Computed values

epitaxial Zr strained to the in-plane lattice of Mo(100)
functional: RPBE
remark: the same calculation in r2SCAN+rVV10 missed its lab check on wetting
ΔE_f (ML 1) per atom vs. unstrained bulk metal, negative for wetting: -1.12 eV
ΔE per atom for adding monolayer 2 from unstrained bulk metal: 0.12 eV
ΔE per atom for adding monolayer 3 from unstrained bulk metal: 0.04 eV
areal energy cost of depositing the first monolayer from the bulk metal (negative if favorable): -1.78 J m-2
energy released per atom on forming the first monolayer from free gas-phase atoms (positive if exothermic): 6.78 eV
energy cost per atom of placing the first monolayer in the second layer, with the substrate's top layer above it: 1.47 eV

epitaxial V strained to the in-plane lattice of Cu(100)
functional: RPBE
remark: the same calculation in r2SCAN+rVV10 missed its lab check on wetting
ΔE_f (ML 1) per atom vs. unstrained bulk metal, negative for wetting: 0.82 eV
ΔE per atom for adding monolayer 2 from unstrained bulk metal: -0.23 eV
ΔE per atom for adding monolayer 3 from unstrained bulk metal: 0.16 eV
areal energy cost of depositing the first monolayer from the bulk metal (negative if favorable): 1.96 J m-2
energy released per atom on forming the first monolayer from free gas-phase atoms (positive if exothermic): 4.01 eV
energy cost per atom of placing the first monolayer in the second layer, with the substrate's top layer above it: -0.51 eV

pseudomorphic Mg on W(100)
functional: r²SCAN+rVV10
remark: this method missed its lab check on wetting; the slab's magnetism may be an artefact
ΔE_f (ML 1) per atom vs. unstrained bulk metal, negative for wetting: -1.46 eV
ΔE per atom for adding monolayer 2 from unstrained bulk metal: 0.01 eV
ΔE per atom for adding monolayer 3 from unstrained bulk metal: 0.04 eV
areal energy cost of depositing the first monolayer from the bulk metal (negative if favorable): -2.34 J m-2
energy released per atom on forming the first monolayer from free gas-phase atoms (positive if exothermic): 3.28 eV
energy cost per atom of placing the first monolayer in the second layer, with the substrate's top layer above it: 3.75 eV

pseudomorphic V on bare MgO(100)
functional: r²SCAN+rVV10
remark: this method missed its lab check on wetting
ΔE_f (ML 1) per atom vs. unstrained bulk metal, negative for wetting: 1.69 eV
ΔE per atom for adding monolayer 2 from unstrained bulk metal: 0.08 eV
ΔE per atom for adding monolayer 3 from unstrained bulk metal: -0.04 eV
areal energy cost of depositing the first monolayer from the bulk metal (negative if favorable): 3.07 J m-2
energy released per atom on forming the first monolayer from free gas-phase atoms (positive if exothermic): 3.22 eV

epitaxial V strained to the in-plane lattice of Al(110)
functional: DFT (PBEsol)
remark: the same calculation in r2SCAN+rVV10 missed its lab check on wetting
ΔE_f (ML 1) per atom vs. unstrained bulk metal, negative for wetting: 1.08 eV
areal energy cost of depositing the first monolayer from the bulk metal (negative if favorable): 1.52 J m-2
energy cost per atom of placing the first monolayer in the second layer, with the substrate's top layer above it: -1.23 eV

epitaxial Ru strained to the in-plane lattice of V(100)
functional: DFT (PBEsol)
remark: the same calculation in r2SCAN+rVV10 missed its lab check on wetting
ΔE_f (ML 1) per atom vs. unstrained bulk metal, negative for wetting: -0.67 eV
ΔE per atom for adding monolayer 2 from unstrained bulk metal: 1.08 eV
ΔE per atom for adding monolayer 3 from unstrained bulk metal: 0.24 eV
areal energy cost of depositing the first monolayer from the bulk metal (negative if favorable): -1.22 J m-2
energy released per atom on forming the first monolayer from free gas-phase atoms (positive if exothermic): 8.44 eV
energy cost per atom of placing the first monolayer in the second layer, with the substrate's top layer above it: 0.06 eV

epitaxial Al strained to the in-plane lattice of Pd(111)
functional: RPBE
remark: the same calculation in r2SCAN+rVV10 missed its lab check on wetting; the slab's magnetism may be an artefact
ΔE_f (ML 1) per atom vs. unstrained bulk metal, negative for wetting: -0.90 eV
ΔE per atom for adding monolayer 2 from unstrained bulk metal: -0.14 eV
ΔE per atom for adding monolayer 3 from unstrained bulk metal: 0.04 eV
areal energy cost of depositing the first monolayer from the bulk metal (negative if favorable): -2.10 J m-2
energy released per atom on forming the first monolayer from free gas-phase atoms (positive if exothermic): 4.06 eV
energy cost per atom of placing the first monolayer in the second layer, with the substrate's top layer above it: -0.95 eV

epitaxial Fe strained to the in-plane lattice of V(110)
functional: rev-vdW-DF2
remark: the same calculation in r2SCAN+rVV10 missed its lab check on wetting
ΔE_f (ML 1) per atom vs. unstrained bulk metal, negative for wetting: -0.13 eV
ΔE per atom for adding monolayer 2 from unstrained bulk metal: 0.04 eV
ΔE per atom for adding monolayer 3 from unstrained bulk metal: 0.09 eV
areal energy cost of depositing the first monolayer from the bulk metal (negative if favorable): -0.34 J m-2
energy released per atom on forming the first monolayer from free gas-phase atoms (positive if exothermic): 5.16 eV
energy cost per atom of placing the first monolayer in the second layer, with the substrate's top layer above it: 0.04 eV

epitaxial Hf strained to the in-plane lattice of W(100)
functional: RPBE
remark: the same calculation in r2SCAN+rVV10 missed its lab check on wetting
ΔE_f (ML 1) per atom vs. unstrained bulk metal, negative for wetting: -1.45 eV
ΔE per atom for adding monolayer 2 from unstrained bulk metal: 0.16 eV
ΔE per atom for adding monolayer 3 from unstrained bulk metal: 0.10 eV
areal energy cost of depositing the first monolayer from the bulk metal (negative if favorable): -2.28 J m-2
energy released per atom on forming the first monolayer from free gas-phase atoms (positive if exothermic): 7.35 eV

pseudomorphic Fe on Au(110)
functional: DFT (PBEsol)
remark: the same calculation in r2SCAN+rVV10 missed its lab check on wetting; a form with a torn or sheared substrate is lower
ΔE_f (ML 1) per atom vs. unstrained bulk metal, negative for wetting: 1.05 eV
areal energy cost of depositing the first monolayer from the bulk metal (negative if favorable): 1.43 J m-2
energy released per atom on forming the first monolayer from free gas-phase atoms (positive if exothermic): 4.60 eV

epitaxial Ru strained to the in-plane lattice of Ta(100)
functional: RPBE
remark: the same calculation in r2SCAN+rVV10 missed its lab check on wetting
ΔE_f (ML 1) per atom vs. unstrained bulk metal, negative for wetting: -0.88 eV
ΔE per atom for adding monolayer 2 from unstrained bulk metal: 0.87 eV
ΔE per atom for adding monolayer 3 from unstrained bulk metal: 0.57 eV
areal energy cost of depositing the first monolayer from the bulk metal (negative if favorable): -1.27 J m-2
energy released per atom on forming the first monolayer from free gas-phase atoms (positive if exothermic): 6.86 eV
energy cost per atom of placing the first monolayer in the second layer, with the substrate's top layer above it: 0.51 eV

pseudomorphic Ag on Ta(110)
functional: rev-vdW-DF2
remark: the same calculation in r2SCAN+rVV10 missed its lab check on wetting
ΔE_f (ML 1) per atom vs. unstrained bulk metal, negative for wetting: -0.42 eV
ΔE per atom for adding monolayer 2 from unstrained bulk metal: -0.11 eV
ΔE per atom for adding monolayer 3 from unstrained bulk metal: 0.06 eV
areal energy cost of depositing the first monolayer from the bulk metal (negative if favorable): -0.86 J m-2
energy released per atom on forming the first monolayer from free gas-phase atoms (positive if exothermic): 3.18 eV
energy cost per atom of placing the first monolayer in the second layer, with the substrate's top layer above it: 1.32 eV

epitaxial Au strained to the in-plane lattice of Ir(110)
functional: r²SCAN+rVV10
remark: this method missed its lab check on wetting
ΔE_f (ML 1) per atom vs. unstrained bulk metal, negative for wetting: -0.63 eV
ΔE per atom for adding monolayer 2 from unstrained bulk metal: -0.02 eV
ΔE per atom for adding monolayer 3 from unstrained bulk metal: -0.01 eV
areal energy cost of depositing the first monolayer from the bulk metal (negative if favorable): -0.97 J m-2
energy released per atom on forming the first monolayer from free gas-phase atoms (positive if exothermic): 4.45 eV
energy cost per atom of placing the first monolayer in the second layer, with the substrate's top layer above it: 1.83 eV

nickel film strained to the in-plane lattice constant of bare TaC(100)
functional: DFT (PBEsol)
remark: the same calculation in r2SCAN+rVV10 missed its lab check on wetting
ΔE_f (ML 1) per atom vs. unstrained bulk metal, negative for wetting: 0.70 eV
ΔE per atom for adding monolayer 2 from unstrained bulk metal: 0.12 eV
ΔE per atom for adding monolayer 3 from unstrained bulk metal: 0.19 eV
areal energy cost of depositing the first monolayer from the bulk metal (negative if favorable): 1.13 J m-2
energy released per atom on forming the first monolayer from free gas-phase atoms (positive if exothermic): 4.76 eV

epitaxial Pd strained to the in-plane lattice of Ag(100)
functional: rev-vdW-DF2
remark: the same calculation in r2SCAN+rVV10 missed its lab check on wetting
ΔE_f (ML 1) per atom vs. unstrained bulk metal, negative for wetting: 0.31 eV
ΔE per atom for adding monolayer 2 from unstrained bulk metal: 0.07 eV
ΔE per atom for adding monolayer 3 from unstrained bulk metal: 0.02 eV
areal energy cost of depositing the first monolayer from the bulk metal (negative if favorable): 0.59 J m-2
energy released per atom on forming the first monolayer from free gas-phase atoms (positive if exothermic): 3.71 eV
energy cost per atom of placing the first monolayer in the second layer, with the substrate's top layer above it: -0.45 eV

epitaxial Re strained to the in-plane lattice of Mo(100)
functional: DFT (PBEsol)
remark: the same calculation in r2SCAN+rVV10 missed its lab check on wetting
ΔE_f (ML 1) per atom vs. unstrained bulk metal, negative for wetting: 0.13 eV
ΔE per atom for adding monolayer 2 from unstrained bulk metal: 0.26 eV
ΔE per atom for adding monolayer 3 from unstrained bulk metal: 0.33 eV
areal energy cost of depositing the first monolayer from the bulk metal (negative if favorable): 0.21 J m-2
energy released per atom on forming the first monolayer from free gas-phase atoms (positive if exothermic): 8.66 eV
energy cost per atom of placing the first monolayer in the second layer, with the substrate's top layer above it: -0.12 eV